Crystal & Space group & System & Method & Remark & Result \\
\hline
tetragonal strontium titanium oxide & I4/mcm, No. 140 & cadmium-on-titanium substitution, charge -1, spin 1/2, about C1 symmetry, nucleus: O with 2 Ti at 1.89 to 2.06 Å and 2 Sr at 2.72 to 2.74 Å, 2.69 Å from the atom with the most spin & r2SCAN on HSE06 geometries & this charge is never the stable one; some of the distortion may be the host's own & spin density integrated over the atom's Voronoi cell 0.060 electrons \\
HfZrO4 & Pc & C on O's site next to Y on Hf's site, polar orthorhombic phase, Hf and Zr in alternate (001) planes, charge 0, spin 1/2, on the O site with 2 Hf and 2 Zr at a mean 2.19 Å, about C1 symmetry, nucleus: Y with 7 O at 2.16 to 3.02 Å and 1 C at 2.61 Å, part of the defect, 2.61 Å from the atom with the most spin & HSE06 & this charge is never the stable one & spin density integrated over the atom's Voronoi cell 0.027 electrons; local s-channel spin population (PAW-sphere projection) 0.002 electrons; integrated p spin density inside the atomic PAW sphere 0.016 electrons; d-projected spin magnetization within the atom's PAW sphere 0.021 electrons; f-projected spin magnetization within the atom's PAW sphere 0.005 electrons \\
zinc-blende gallium(III) phosphide & F4̄3m, No. 216 & defect pair of a silicon-on-gallium substitution and the gallium vacancy, charge 0, spin 1, about Cs symmetry, nucleus: P with 4 Ga at 2.36 to 2.38 Å, 3.85 Å from the atom with the most spin, mean of 2 alike & r2SCAN on HSE06 geometries & - & spin density integrated over the atom's Voronoi cell 0.045 electrons \\
4H-SiC & P63mc & Cl on C's site next to Ti on Si's site, 4H polytype, charge 0, spin 1/2, on the quasi-cubic site of C and the quasi-cubic site of Si, about Cs symmetry, nucleus: Si with 4 C at 1.84 to 1.94 Å, 2.7 Å from the atom with the most spin, mean of 2 alike & DD-PBE0 on HSE06 geometries & the ground state is unsure & spin density integrated over the atom's Voronoi cell 0.020 electrons \\
diamond cubic silicon & Fd3̄m, No. 227 & defect pair of a substitutional antimony dopant and a substitutional tellurium dopant, charge 0, spin 1/2, about C3v symmetry, nucleus: Si with 4 Si at 2.34 to 2.36 Å, 5.75 Å from the atom with the most spin, mean of 3 alike & r2SCAN on HSE06 geometries & the cell is far too small for this state & spin density integrated over the atom's Voronoi cell 0.005 electrons \\
monoclinic HfO2 & P21/c & Mg on Hf's site next to interstitial Li, charge 0, spin 1/2, about C1 symmetry, nucleus: O with 1 Li at 2.01 Å, 2 Hf at 2.03 to 2.13 Å and 1 Mg at 2.07 Å, 2.68 Å from the atom with the most spin & r2SCAN on HSE06 geometries & this charge is never the stable one & spin density integrated over the atom's Voronoi cell 0.058 electrons \\
bixbyite yttrium(III) oxide & - & defect pair of a calcium-on-yttrium substitution and a nitrogen-on-oxygen substitution, charge +2, spin 1, on the Y site with 6 O at a mean 2.28 Å, about C1 symmetry, nucleus: Y with 6 O at 2.16 to 2.63 Å, 3.4 Å from the atom with the most spin & r2SCAN on HSE06 geometries & - & spin density integrated over the atom's Voronoi cell 0.006 electrons \\
zinc-blende InP & F-43m & Ge on P's site, charge 0, spin 1/2, about C1 symmetry, nucleus: In with 3 P at 2.56 to 2.58 Å and 1 Ge at 2.58 Å, 2.58 Å from the atom with the most spin & PBEsol on HSE06 geometries & sensitive to the k-mesh & spin density integrated over the atom's Voronoi cell 0.006 electrons \\
wurtzite gallium(III) nitride & P6₃mc, No. 186 & defect pair of a manganese-on-gallium substitution and a sulfur-on-nitrogen substitution, charge +1, spin 2, about Cs symmetry, nucleus: Mn with 3 N at 1.90 to 1.97 Å and 1 S at 2.34 Å, part of the defect and with the most spin & HSE06 & - & spin density integrated over the atom's Voronoi cell 3.771 electrons; local s-channel spin population (PAW-sphere projection) 0.034 electrons; integrated p spin density inside the atomic PAW sphere 0.048 electrons; d-projected spin magnetization within the atom's PAW sphere 3.600 electrons \\
monoclinic zirconium oxide & P2₁/c, No. 14 & defect pair of a silicon-on-zirconium substitution and a silicon-on-zirconium substitution, charge -1, spin 1/2, about C1 symmetry, nucleus: Si with 6 O at 1.78 to 1.87 Å, part of the defect, 3.31 Å from the atom with the most spin & HSE06 & this charge is never the stable one & spin density integrated over the atom's Voronoi cell 0.015 electrons; local s-channel spin population (PAW-sphere projection) 0.010 electrons; integrated p spin density inside the atomic PAW sphere 0.004 electrons; d-projected spin magnetization within the atom's PAW sphere 0.001 electrons \\
hexagonal lanthanum(III) oxide & - & defect pair of a hafnium-on-lanthanum substitution and the hydrogen interstitial, charge -1, spin 1/2, about Cs symmetry, nucleus: La with 7 O at 2.34 to 2.76 Å, 3.75 Å from the atom with the most spin & PBEsol on HSE06 geometries & a lower, rearranged state exists; the cell is far too small for this state & spin density integrated over the atom's Voronoi cell 0.083 electrons \\
corundum (aluminium oxide) & - & defect pair of a chlorine-on-oxygen substitution and an yttrium-on-aluminum substitution, charge +2, spin 1/2, about C1 symmetry, nucleus: Cl with 3 Al at 2.15 to 2.25 Å and 1 Y at 2.55 Å, part of the defect, 6.12 Å from the atom with the most spin & DD-PBE0 on HSE06 geometries & - & spin density integrated over the atom's Voronoi cell 0.002 electrons \\
diamond-cubic Ge & Fd-3m & Cu on Ge's site, at the measured lattice, charge -2, spin 1/2, about Cs symmetry, nucleus: Ge with 4 Ge at 2.45 to 2.47 Å, 5.95 Å from the atom with the most spin, mean of 2 alike & HSE06 & probably depends on the cell's size; sensitive to the k-mesh & spin density integrated over the atom's Voronoi cell 0.039 electrons; local s-channel spin population (PAW-sphere projection) 0.004 electrons; integrated p spin density inside the atomic PAW sphere 0.020 electrons; d-projected spin magnetization within the atom's PAW sphere 0.001 electrons \\
wurtzite ZnO & P63mc & Ag on Zn's site next to interstitial H, charge +1, spin 1/2, about Cs symmetry, nucleus: Ag with 3 O at 2.02 to 2.17 Å and 1 H at 2.05 Å, part of the defect and with the most spin & r2SCAN on HSE06 geometries & sensitive to the k-mesh & spin density integrated over the atom's Voronoi cell 0.328 electrons \\
rock-salt magnesia & - & rhodium-on-magnesium substitution, charge +2, spin 1/2, about D4h symmetry, nucleus: Rh with 6 O at 1.99 to 2.04 Å, part of the defect and with the most spin & HSE06 & - & spin density integrated over the atom's Voronoi cell 0.726 electrons; local s-channel spin population (PAW-sphere projection) 0.003 electrons; integrated p spin density inside the atomic PAW sphere 0.002 electrons; d-projected spin magnetization within the atom's PAW sphere 0.716 electrons \\
rutile SnO2 & P42/mnm & Nb on Sn's site next to a vacancy of Sn, charge -2, spin 1/2, about C1 symmetry, nucleus: Sn with 6 O at 2.06 to 2.07 Å, 3.56 Å from the atom with the most spin & HSE06 & - & spin density integrated over the atom's Voronoi cell -0.001 electrons; local s-channel spin population (PAW-sphere projection) -0.001 electrons; integrated p spin density inside the atomic PAW sphere -0.001 electrons \\
zinc-blende gallium(III) arsenide & - & defect pair of a zinc-on-gallium substitution and the arsenic vacancy, charge +1, spin 1/2, about Cs symmetry, nucleus: As with 4 Ga at 2.45 to 2.46 Å, 6.19 Å from the atom with the most spin & DD-PBE0 on HSE06 geometries & this charge is never the stable one & spin density integrated over the atom's Voronoi cell 0.013 electrons \\
c-indium sesquioxide & - & defect pair of a magnesium-on-indium substitution and a molybdenum-on-indium substitution, charge +1, spin 1/2, on the In site with 6 O at a mean 2.18 Å and the In site with 6 O at a mean 2.19 Å, about C1 symmetry, nucleus: In with 6 O at 2.12 to 2.29 Å, 3.34 Å from the atom with the most spin & DD-PBE0 on HSE06 geometries & - & spin density integrated over the atom's Voronoi cell 0.012 electrons \\
zircon (ZrSiO₄) & - & defect pair of a lanthanum-on-zirconium substitution and an yttrium-on-zirconium substitution, charge 0, spin 1, about C1 symmetry, nucleus: Si with 4 O at 1.60 to 1.62 Å, 6.5 Å from the atom with the most spin & DD-PBE0 on HSE06 geometries & the defect's images may have set the spin's place & spin density integrated over the atom's Voronoi cell -0.019 electrons \\